Simulation summary

1. amorphous HfO2 with 6.7 OH per nm², reaction O-H* + Hf(NMe2)4 → O-Hf(NMe2)3* + HNMe2 (Hf(NMe2)4 = tetrakis(dimethylamido)hafnium) at a full inhibitor layer of dichlorodimethylsilane (bound by SiMe2Cl2 + H* → SiC2H6Cl* + HCl; 3.3 per nm²), 1.19 nm² cell, gas at 10 Pa: transition-state theory on r²SCAN+rVV10 (remark: not checked against measurements; a surface atom is drawn up, over an unknown barrier; one patch of a glass that a learned potential made; with estimated vibrations) common logarithm of the net per-site reaction rate in s⁻¹ at 150 °C, competition from other reactions ignored -27.6, common logarithm of the net per-site reaction rate in s⁻¹ at 250 °C, competition from other reactions ignored -23.4, common logarithm of the net per-site reaction rate in s⁻¹ at 350 °C, competition from other reactions ignored -20.4
2. clean Cu(111), reaction Ru(tmm)(CO)3 → Ru(tmm)(CO)2* + CO* (Ru(tmm)(CO)3 = tricarbonyl(trimethylenemethane)ruthenium) at a full inhibitor layer of HCOOH (bound by HCOOH → CHO2* + ½ H2; 6.7 per nm²), at a gas pressure of 10 Pa, in a 1.48 nm² simulation cell: transition-state theory on r²SCAN+rVV10 (remark: not checked against measurements; a lower path may exist; from a constrained structure, not a true saddle; the inhibitors move aside, over an unknown barrier; the product can fall back, so it assumes a further step that takes 1 s; with estimated vibrations) common logarithm of the net per-site reaction rate in s⁻¹ at 150 °C, competition from other reactions ignored -21.1, common logarithm of the net per-site reaction rate in s⁻¹ at 250 °C, competition from other reactions ignored -19.6, common logarithm of the net per-site reaction rate in s⁻¹ at 350 °C, competition from other reactions ignored -18.5
3. clean W(110), reaction HfCl4 → HfCl3* + Cl* at a full inhibitor layer of pinacolborane (bound by HBpin → BC6H12O2* + ½ H2; 2.7 per nm²), less one molecule per cell,, at a gas pressure of 10 Pa, in a 1.48 nm² simulation cell: transition-state theory on optB88-vdW//r²SCAN+rVV10 (remark: not checked against measurements; the inhibitors move aside, over an unknown barrier; the product can fall back, so it assumes a further step that takes 1 s; with estimated vibrations) common logarithm of the net per-site reaction rate in s⁻¹ at 150 °C, competition from other reactions ignored -2.6, common logarithm of the net per-site reaction rate in s⁻¹ at 250 °C, competition from other reactions ignored -2.0, common logarithm of the net per-site reaction rate in s⁻¹ at 350 °C, competition from other reactions ignored -1.6
4. distorted bare cubic TaN(100) surface, reaction [C4H9O3P]H* + HfCl4 → [C4H9O3P]HfCl3* + HCl at a full inhibitor layer of butylphosphonic acid (bound by BuPO3H2 → PC4H10O3* + ½ H2; 5.2 per nm²), at a gas pressure of 10 Pa, in a 1.54 nm² simulation cell: transition-state theory on optB88-vdW//r²SCAN+rVV10 (remark: not checked against measurements; a higher saddle may lie on the way; from a constrained structure, not a true saddle; the ideal slab's distortion is peculiar to this cell; the separated products may be too high; with estimated vibrations) common logarithm of the net per-site reaction rate in s⁻¹ at 150 °C, competition from other reactions ignored -25.5, common logarithm of the net per-site reaction rate in s⁻¹ at 250 °C, competition from other reactions ignored -20.8, common logarithm of the net per-site reaction rate in s⁻¹ at 350 °C, competition from other reactions ignored -17.6